Simulation summary

When Ga$_{4}$TiO$_{8}$ [C2/m, #12] (under +4.5% shear between [001] and [010]) is calculated with WC, the calculated minimum vertical band gap is 2.454 eV. We ran evGW@r²SCAN on pyrite-type GeN$_{2}$ and found that its calculated minimum vertical band gap is 4.955 eV and its 50th-percentile optical transition energy is 10.52 eV.